Calculated properties

transition-state theory on optB88-vdW//r²SCAN+rVV10 gives hydridodimethylaluminium adsorbed on a-Si$_{3}$N$_{4}$ slab terminated by NH$_{2}$ (4.3 nm⁻²) and NH (4.3 nm⁻²) (at a gas pressure of 10 Pa, in a 1.16 nm² simulation cell) (remark: not checked against measurements; one patch of a glass that a learned potential made; the slab has a lower form) a log10 of the equilibrium fractional coverage by the intact molecule, ignoring reactions (250 °C) of 0.0.

transition-state theory on HSE06-D3(BJ)//r²SCAN+rVV10 gives tetrakis(dimethylamido)hafnium adsorbed on a full inhibitor layer of acetic acid (bound by AcOH + OH* → C2H3O2* + H2O; 5.7 per nm²) on wurtzite-structure (B4) CoO(0001) with 5.7 bridging OH per nm², standing in for the native oxide of cobalt (at a gas pressure of 10 Pa, in a 1.40 nm² simulation cell) (remark: not checked against measurements; with estimated vibrations) a log10 of the equilibrium fractional coverage by the intact molecule, ignoring reactions (250 °C) of -11.0.

transition-state theory on optB88-vdW//r²SCAN+rVV10 predicts that RuO4 adsorbed on a full inhibitor layer of methanethiol (bound by MeSH → CH3S* + ½ H2; 6.3 per nm²), less one molecule per cell, on clean Ru(0001) surface (at a gas pressure of 10 Pa, in a 1.57 nm² simulation cell) (remark: not checked against measurements; the inhibitors move aside, over an unknown barrier; with estimated vibrations) has a log10 of the equilibrium fractional coverage by the intact molecule, ignoring reactions (250 °C) of 0.0.

transition-state theory on optB88-vdW//r²SCAN+rVV10 predicts that H2 adsorbed on a full inhibitor layer of (diethylamino)trimethylsilane (bound by SiMe3(NEt2) + H* → SiC3H9* + C4H11N; 2.8 per nm²) on amorphous SiO2 with 4.1 OH per nm² (1.45 nm² cell, gas at 10 Pa) (remark: r2SCAN+rVV10 missed its lab check on layers' densities and losses; one patch of a glass that a learned potential made; the slab has a lower form) has a log10 of the equilibrium fractional coverage by the intact molecule, ignoring reactions (250 °C) of -6.3.

transition-state theory on rev-vdW-DF2//r²SCAN+rVV10 predicts that Mo(CO)6 adsorbed on a full inhibitor layer of trichloro(propyl)silane (bound by Si(nPr)Cl3 + H* → SiC3H7Cl2* + HCl; 2.7 per nm²), less one molecule per cell, on amorphous Al$_{2}$O$_{3}$ surface with an OH density of 7.2 nm⁻² (at a gas pressure of 10 Pa, in a 1.11 nm² simulation cell) (remark: not checked against measurements; one patch of a glass that a learned potential made; the slab has a lower form; with estimated vibrations) has a log10 of the equilibrium fractional coverage by the intact molecule, ignoring reactions (250 °C) of -6.9.

transition-state theory on optB88-vdW//r²SCAN+rVV10 predicts that H2O adsorbed on a full inhibitor layer of hexafluoroacetylacetone (enol) (bound by Hhfac → C5HO2F6* + ½ H2; 2.7 per nm²) on clean Cu(111) surface (at a gas pressure of 10 Pa, in a 1.48 nm² simulation cell) (remark: r2SCAN+rVV10 missed its lab check on layers' densities and losses; includes a rearrangement of the surface) has a log10 of the equilibrium fractional coverage by the intact molecule, ignoring reactions (250 °C) of -8.2.

transition-state theory on optB88-vdW//r²SCAN+rVV10 gives (cyclopentadienyl)tris(dimethylamido)hafnium adsorbed on a full inhibitor layer of 3-hexyne (bound by hexyne → C6H9* + ½ H2; 3.4 per nm²) on clean W(110) surface (at a gas pressure of 10 Pa, in a 1.48 nm² simulation cell) (remark: not checked against measurements; with estimated vibrations) a log10 of the equilibrium fractional coverage by the intact molecule, ignoring reactions (250 °C) of -6.5.

transition-state theory on rev-vdW-DF2//r²SCAN+rVV10 predicts that tetrakis(dimethylamido)hafnium adsorbed on a full inhibitor layer of chlorotrimethylsilane (bound by SiMe3Cl + H* → SiC3H9* + HCl; 2.5 per nm²) on amorphous HfO2 with 6.7 OH per nm² (1.19 nm² cell, gas at 10 Pa) (remark: not checked against measurements; one patch of a glass that a learned potential made; with estimated vibrations) has a log10 of the equilibrium fractional coverage by the intact molecule, ignoring reactions (250 °C) of -9.0.

transition-state theory on rev-vdW-DF2//r²SCAN+rVV10 predicts that bis(ethylcyclopentadienyl)ruthenium adsorbed on a full inhibitor layer of ethanol (bound by EtOH → C2H5O* + ½ H2; 5.9 per nm²), less one molecule per cell, on bare Mo(110) (1.54 nm² cell, gas at 10 Pa) (remark: not checked against measurements; the reference layer relaxed to a lower form; with estimated vibrations) has a log10 of the equilibrium fractional coverage by the intact molecule, ignoring reactions (250 °C) of -9.6.

transition-state theory on optB88-vdW//r²SCAN+rVV10 gives tetrakis(dimethylamido)hafnium adsorbed on a full inhibitor layer of aniline (bound by aniline + OH* → C6H6N* + H2O; 4.3 per nm²) on amorphous InGaZnO$_{4}$ surface with an OH density of 6.9 nm⁻² (at a gas pressure of 10 Pa, in a 1.16 nm² simulation cell) (remark: not checked against measurements; one patch of a glass that a learned potential made; the slab has a lower form; with estimated vibrations) a log10 of the equilibrium fractional coverage by the intact molecule, ignoring reactions (250 °C) of -5.8.

transition-state theory on rev-vdW-DF2//r²SCAN+rVV10 gives SiHCl3 adsorbed on bare Si(100) in the p(2×2) buckled-dimer reconstruction (at a gas pressure of 10 Pa, in a 1.18 nm² simulation cell) (remark: this method missed its lab check on desorption) a log10 of the equilibrium fractional coverage by the intact molecule, ignoring reactions (250 °C) of -8.4.

transition-state theory on rev-vdW-DF2//r²SCAN+rVV10 predicts that (1-ethyl-1,4-cyclohexadiene)(ethylbenzene)ruthenium adsorbed on a full inhibitor layer of butylphosphonic acid (bound by BuPO3H2 → PC4H10O3* + ½ H2; 5.6 per nm²), less one molecule per cell, on bare TiN(100) (1.78 nm² cell, gas at 10 Pa) (remark: not checked against measurements; its electronic state is in doubt; with estimated vibrations) has a log10 of the equilibrium fractional coverage by the intact molecule, ignoring reactions (250 °C) of -11.1.